Computed values

Crystal & Symmetry & Theory & Enthalpy of formation [eV/atom] \\
\hline
Rb2FeI3Br & #4 & r2SCAN+U & -1.25 \\
Ca2MnTiN4 & R-3m & r2SCAN meta-GGA & -1.23 \\
MgAl2Si2C4 & P-3m1 & r2SCAN meta-GGA & -0.14 \\
cesium tetrafluoromanganate(II) (Cs2MnF4) & #11 & DFT (PBE) & -2.53 \\
BiAuSe2 & #166 & r2SCAN+rVV10 & -0.14 \\
Np2AsPo & #166 & DFT (PBE) & -0.48 \\
Hf4Os3Pd & Im-3m & DFT (PBE) & -0.64 \\
PrCuGa & #44 & r2SCAN meta-GGA & -0.50 \\
Hf3Tl & #160 & r2SCAN meta-GGA & 0.02 \\
CsTcO(OH)F2 & Pbcm & r2SCAN meta-GGA & -2.11 \\
KNa3Cl4 & #221 & r2SCAN+rVV10 & -2.13 \\
Th3Ir2AgGa3 & P-62m & r2SCAN meta-GGA & -0.80 \\